Calculated properties

a Pd4PtMg(100) slab [Cmmm, orthorhombic] (film thickness 7.8 Å) was studied in r2SCAN+SOC, where its density of states within about 0.2 eV of the Fermi energy equals 1.058 states/eV per atom.
an InCuPdTi(110) slab [F-43m, cubic] (film thickness 8.9 Å) was studied in PBEsol, where its density of states within about 0.2 eV of the Fermi energy equals 0.802 states/eV per atom.
Within HSE06, a PdFe4Hf5(110) slab [P4/mmm, tetragonal] (film thickness 8.7 Å) is found to have a density of states within about 0.2 eV of the Fermi energy of 0.530 states/eV per atom.
AlMo4Nb5 [P4/mmm, tetragonal] was studied in PBEsol, where its density of states within about 0.2 eV of the Fermi energy equals 0.569 states/eV per atom.
Within HSE06, the (001) surface of MnNi2 [I41/amd] (5.4 Å film) is found to have a density of states within about 0.2 eV of the Fermi energy of 0.254 states/eV per atom and a largest local spin magnetic moment μ_spin of 4.122 Bohr magnetons.
The (110) surface of WRu2Zn [P4/mmm] (8.6 Å film) was studied in vdW-DF3-opt1, where its density of states within about 0.2 eV of the Fermi energy equals 0.669 states/eV per atom.
Within v2-sregTM, the (10-10) surface of FePt5 [P-62m] (16.5 Å film) is found to have a density of states within about 0.2 eV of the Fermi energy of 1.058 states/eV per atom, a spin polarization P close to the Fermi level of -16.10 % and a largest local spin magnetic moment μ_spin of 3.336 Bohr magnetons.
Within HSE06, Al4AgLaGe2 [R-3m, rhombohedral] is found to have a density of states within about 0.2 eV of the Fermi energy of 0.183 states/eV per atom.
Within r²SCAN, the (10-10) surface of PtTe [P63/mmc] (7.3 Å film) is found to have a density of states within about 0.2 eV of the Fermi energy of 0.521 states/eV per atom.
Within PBEsol+SOC, a RhU2C2(001) slab [I4/mmm, tetragonal] (film thickness 6.2 Å) is found to have a density of states within about 0.2 eV of the Fermi energy of 2.217 states/eV per atom, a largest local spin magnetic moment μ_spin of 1.001 Bohr magnetons and a maximum on-site orbital magnetic moment (absolute value) of 1.179 Bohr magnetons.
AlPt2MgBa [I-4m2, tetragonal] was studied in r2SCAN+SOC, where its density of states within about 0.2 eV of the Fermi energy equals 0.419 states/eV per atom.
a HfGe2BiO8(100) slab [I-4m2, tetragonal] (film thickness 10.2 Å) was studied in r2SCAN+D3(BJ), where its density of states within about 0.2 eV of the Fermi energy equals 0.197 states/eV per atom.
The (100) surface of La3GeN [P4/mbm] (7.0 Å film) was studied in HSE06, where its density of states within about 0.2 eV of the Fermi energy equals 1.011 states/eV per atom.
TiTaMo2 [Cmcm] was studied in TM, where its density of states within about 0.2 eV of the Fermi energy equals 1.290 states/eV per atom.
Within MGGAC, an isolated sheet of In2Sb2S3Te3 [Pm, monoclinic] (2 monolayers) is found to have a density of states within about 0.2 eV of the Fermi energy of 0.151 states/eV per atom.
The (100) surface of Hf2Rh2In [P4/mbm] (11.3 Å film) was studied in PBEsol (remark: doubtful), where its density of states within about 0.2 eV of the Fermi energy equals 0.499 states/eV per atom.
Within optB88-vdW, Zn6HfSc2 [P6/mmm, hexagonal] is found to have a density of states within about 0.2 eV of the Fermi energy of 0.740 states/eV per atom.
Within r2SCAN+rVV10, the (11-20) surface of theta-TaN [P-6m2] (5.9 Å film) is found to have a density of states within about 0.2 eV of the Fermi energy of 0.540 states/eV per atom.
an AlAg3Au4(110) slab [P4/mmm, tetragonal] (film thickness 10.5 Å) was studied in HSE06 (remark: doubtful), where its density of states within about 0.2 eV of the Fermi energy equals 0.240 states/eV per atom.
Within optB88-vdW, V2Ti2ZrN5 [I4/mmm, tetragonal] is found to have a density of states within about 0.2 eV of the Fermi energy of 0.585 states/eV per atom.
Within r2SCAN+SOC, an AuCa2Ge2(010) slab [C2/m, monoclinic] (film thickness 6.6 Å) is found to have a density of states within about 0.2 eV of the Fermi energy of 0.538 states/eV per atom.
InMgBa4 [P4/mmm, tetragonal] was studied in PBEsol (remark: doubtful), where its density of states within about 0.2 eV of the Fermi energy equals 0.856 states/eV per atom.
Within HISS, a Ti5Mg(11-20) slab [P-6m2, hexagonal] (film thickness 7.3 Å) is found to have a density of states within about 0.2 eV of the Fermi energy of 0.566 states/eV per atom.
Ni2Fe3Mn2 [C2/m, monoclinic] was studied in SCAN+rVV10 (remark: not the ground state), where its density of states within about 0.2 eV of the Fermi energy equals 0.943 states/eV per atom, its spin polarization P close to the Fermi level equals -17.93 % and its largest local spin magnetic moment μ_spin equals 2.916 Bohr magnetons.
Within PBEsol, an InZnZr4C2(11-20) slab [P-6m2, hexagonal] (film thickness 8.3 Å) is found to have a density of states within about 0.2 eV of the Fermi energy of 0.716 states/eV per atom.
Within LDA, Fe2BaSi2 [I4/mmm, tetragonal] is found to have a density of states within about 0.2 eV of the Fermi energy of 0.760 states/eV per atom.
Within BEEF-vdW, a PtRuW2(100) slab [I4/mmm, tetragonal] (film thickness 3.9 Å) is found to have a density of states within about 0.2 eV of the Fermi energy of 0.847 states/eV per atom.
A (10-10) surface slab of ZnTi2N (t ≈ 13 Å, outermost Ti atoms replaced with Zr) was studied in r²SCAN, where its density of states within about 0.2 eV of the Fermi energy equals 0.548 states/eV per atom.
a ZnNiIrBa(11-20) slab [R3m, rhombohedral] (film thickness 4.3 Å) was studied in BEEF-vdW, where its density of states within about 0.2 eV of the Fermi energy equals 0.735 states/eV per atom.
a Ga2ZnAu2La(11-20) slab [P-3m1, trigonal] (film thickness 8.7 Å) was studied in LDA (VWN), where its density of states within about 0.2 eV of the Fermi energy equals 0.668 states/eV per atom.
a Ga2Zn2LaCa2(11-20) slab [R-3m, rhombohedral] (film thickness 6.6 Å) was studied in HSE06, where its density of states within about 0.2 eV of the Fermi energy equals 0.655 states/eV per atom.
Au2Pt7 [P-31m, trigonal] was studied in WC, where its density of states within about 0.2 eV of the Fermi energy equals 1.371 states/eV per atom.